DFT results

crystal	symmetry	case	method	remark	²⁹Si isotropic hyperfine coupling constant [MHz]	anisotropic HF interaction constant b for ²⁹Si (defined by A∥ = a + 2b) [MHz]
4H-carborundum	P6_3mc	Ru(i), 4H polytype, charge -1, spin 1/2, about C1 symmetry, nucleus: Si with 3 C at 1.85 to 1.96 Å and 1 Ru at 2.16 Å, 2.16 Å from the atom with the most spin	PBEsol on HSE06 geometries	the isotropic part lacks core polarization	-37.9	-4.95
c-elemental silicon	-	Pt(Si)–Te(Si) pair, charge +1, spin 1/2, about Cs symmetry, nucleus: Si with 3 Si at 2.32 to 2.36 Å and 1 Pt at 2.33 Å, 2.33 Å from the atom with the most spin	PBEsol on HSE06 geometries	the isotropic part lacks core polarization	-43.6	-16.4